H$_{2}$O on the bare platinum (111) surface, coverage 0.94 per nm², intact / r2SCAN+rVV10 / shortest bond from adsorbate O to surface Pt: 2.32 Å / largest change in O-H bond length on adsorption: 0.008 Å